First-principles data

Formula, System, Method, Remark, Result
"hydroxylated monoclinic HfO2(-111), with 2.3 terminal OH and 2.3 bridging OH per nm²", "C atom (in C4H12NSi; bonded to 2 H, N and C; one of 2 alike) of the adsorbed product of the step O-H* + SiH2(NEt2)2 → O-SiH2(NEt2)* + HNEt2, coverage 0.76 per nm²", PBEsol ΔSCF on r2SCAN+rVV10 geometries, "its lab check passed, but had no case like this; the product may have lower forms", BE(C 1s) relative to E_vac of the surface prior to adsorption (single-line experimental calibration) 290.40 eV
α-cristobalite SiO2(101) with 2.4 OSiMe3 and 2.4 OH per nm², "C atom (in a molecule with no bond to the surface; bonded to 3 C and Hf; one of 2 alike) of intact adsorbed Hf(MeCp)2Me(OMe), coverage 0.61 per nm²", r2SCAN ΔSCF on r2SCAN+rVV10 geometries, "its lab check passed, but had no case like this; one of several forms of this termination", BE(C 1s) relative to E_vac of the surface prior to adsorption (single-line experimental calibration) 289.10 eV
clean (110) surface of molybdenum, "C atom (bonded to 3 H and N; one of 4 alike) of intact adsorbed SiH2(NMe2)2, surface coverage 0.89 nm⁻²", r2SCAN ΔSCF on r2SCAN+rVV10 geometries, "its lab check passed, but had no case like this", "EB(C 1s) (EF = 0, calibrated to one experimental line) 285.81 eV"
amorphous Al2O3 with a surface fluorine density of 7.2 nm⁻², "C atom (bonded to 2 H, C and Ga; one of 2 alike) of intact adsorbed GaEt3, surface coverage 0.90 nm⁻²", PBEsol ΔSCF on r2SCAN+rVV10 geometries, "its lab check passed, but had no case like this; one small patch, and a learned potential made the glass; the surface is metastable, as it has a lower form; a bond of the surface opens", BE(C 1s) relative to E_vac of the surface prior to adsorption (single-line experimental calibration) 289.96 eV
amorphous Ta2O5 surface with OH at an areal density of 4.7 nm⁻², "C atom (in C8H19N2Ta; bonded to N and 3 C) of the adsorbed product of the step O-H* + O-Ta(NtBu)(NEt2)2* → (O)2Ta(NtBu)(NEt2)* + HNEt2 (earlier: Ta(NtBu)(NEt2)3 binds at O-H and loses NEt2 as HNEt2), surface coverage 0.79 nm⁻²", HSE06 ΔSCF on r2SCAN+rVV10 geometries, "its lab check passed, but had no case like this; one small patch, and a learned potential made the glass; the surface is metastable, as it has a lower form; the product may have lower forms", BE(C 1s) relative to E_vac of the surface prior to adsorption (single-line experimental calibration) 290.21 eV
β-Si3N4(10-10) slab terminated by 4.5 NH2 and 4.5 NH per square nanometer of surface, "C atom (in C5H7O2, which has no bond to the surface; bonded to H and 2 C) of reacted acetylacetone (enol) (split into C5H7O2 (with no bond to the surface) and H (on N)), surface coverage 0.76 nm⁻²", PBEsol ΔSCF on r2SCAN+rVV10 geometries, "its lab check passed, but had no case like this; other products may be lower", BE(C 1s) relative to E_vac of the surface prior to adsorption (single-line experimental calibration) 288.19 eV
OH-terminated m-ZrO2(001) (7.5 bridging OH nm⁻²), "C atom (in C6H16HfN2; bonded to 3 H and N; one of 2 alike) of the adsorbed product of the step O-H* + O-Hf(NEtMe)3* → (O)2Hf(NEtMe)2* + HNEtMe (earlier: Hf(NEtMe)4 binds at O-H and loses NEtMe as HNEtMe), surface coverage 0.93 nm⁻²", r2SCAN ΔSCF on r2SCAN+rVV10 geometries, "its lab check passed, but had no case like this; the product may have lower forms", BE(C 1s) relative to E_vac of the surface prior to adsorption (single-line experimental calibration) 290.68 eV
clean (111) surface of aluminum, "C atom (in C2H6N; bonded to 3 H and N; one of 2 alike) of reacted Sn(NMe2)4 (split into C6H18N3Sn (on Al) and C2H6N (on Al)), surface coverage 0.91 nm⁻²", r2SCAN ΔSCF on r2SCAN+rVV10 geometries, "its lab check passed, but had no case like this; other products may be lower", "EB(C 1s) (EF = 0, calibrated to one experimental line) 285.44 eV"
bare 4H-SiC(11-20), "surface C atom (bonded to 3 Si, and to C of the adsorbate; level with the adsorbate-free surface's top heavy atom) beside intact adsorbed pyridine, surface coverage 0.93 nm⁻²", HSE06 ΔSCF on r2SCAN+rVV10 geometries, -, BE(C 1s) relative to E_vac of the surface prior to adsorption (single-line experimental calibration) 288.53 eV; C 1s core-level shift with respect to the substrate line 0.64 eV
clean (0001) surface of cobalt, "C atom (bonded to 2 N, and to Co of the surface) of intact adsorbed 1,3-dimethylimidazol-2-ylidene, surface coverage 1.19 nm⁻²", r2SCAN ΔSCF on r2SCAN+rVV10 geometries, "its lab check passed, but had no case like this", "EB(C 1s) (EF = 0, calibrated to one experimental line) 285.56 eV"
bare β-Ga2O3(010), "C atom (in C4F5; bonded to F and 2 C, and to O of the surface) of reacted hexafluorobutadiene (split into F (on Ga) and C4F5 (on Ga and O)), coverage 0.73 per nm²", PBEsol ΔSCF on r2SCAN+rVV10 geometries, "its lab check passed, but had no case like this; the surface is metastable, as it has a lower form; other products may be lower", BE(C 1s) relative to E_vac of the surface prior to adsorption (single-line experimental calibration) 294.23 eV
clean (111) surface of copper, "C atom (bonded to 2 H and 2 C; one of 2 alike) of intact adsorbed (di-sec-butylamino)silane, surface coverage 1.14 nm⁻²", r2SCAN ΔSCF on r2SCAN+rVV10 geometries, "its lab check passed, but had no case like this", "EB(C 1s) (EF = 0, calibrated to one experimental line) 284.64 eV"
unfunctionalized (0001) face of hexagonal La2O3, "C atom (bonded to O and 2 C) of intact adsorbed hexafluoroacetylacetone (enol), surface coverage 0.83 nm⁻²", r2SCAN ΔSCF on r2SCAN+rVV10 geometries, "its lab check passed, but had no case like this; a little less sure, as it converged slowly", BE(C 1s) relative to E_vac of the surface prior to adsorption (single-line experimental calibration) 291.58 eV
clean (110) surface of tantalum, "C atom (in C14H17Ru; bonded to 2 C, and to 3 Ta of the surface) of reacted Ru(EtCp)2 (split into C14H17Ru (on Ta) and H (on Ta)), surface coverage 0.81 nm⁻²", r2SCAN ΔSCF on r2SCAN+rVV10 geometries, "its lab check passed, but had no case like this; other products may be lower", "EB(C 1s) (EF = 0, calibrated to one experimental line) 283.91 eV"
"bare NiSi(010), in the setting Pnma, whose b is the shortest axis", "C atom (bonded to 2 H, O and C; one of 4 alike) of intact adsorbed Si(OEt)4, coverage 0.44 per nm²", RPBE ΔSCF on r2SCAN+rVV10 geometries, "its lab check passed, but had no case like this; the thin slab distorts; the surface is metastable, as it has a lower form", "EB(C 1s) (EF = 0, calibrated to one experimental line) 287.26 eV"
"hydroxylated wurtzite ZnO(10-10) with 3.0 terminal OH, 3.0 bridging OH and 3.0 H2O per nm²", "C atom (in C8H25HfN4; bonded to 3 H and N; one of 8 alike) of reacted Hf(NMe2)4 (turned into C8H25HfN4 (with H from the slab, on O)), surface coverage 0.75 nm⁻²", HSE06 ΔSCF on r2SCAN+rVV10 geometries, "its lab check passed, but had no case like this; other products may be lower", BE(C 1s) relative to E_vac of the surface prior to adsorption (single-line experimental calibration) 290.43 eV